We ran DD-PBE0 on HSE06 geometries on the complex formed by Sn substituting for Ga and an As vacancy ($\mathrm{Sn_{Ga}}$–$\mathrm{V_{As}}$) in zincblende gallium arsenide (F$\bar{4}$3m, No. 216) (charge +1, spin 1/2, about Cs symmetry) (remark: this charge is never the stable one) and found that its N↑ − N↓ summed over all As atoms is 0.37 electrons, its N↑ − N↓ summed over all Ga atoms is 0.54 electrons and its N↑ − N↓ summed over all Sn atoms is 0.09 electrons.